Formula & Space group & Case & Theory & Remark & Diffusion barrier in the (010) plane without zero-point correction [eV] & (010) in-plane migration barrier with zero-point correction [eV] \\
\hline
Mo2C & Pbcn & boron diffusing interstitially & DFT (r2SCAN) & not checked against measurements & 2.54 & 2.53 \\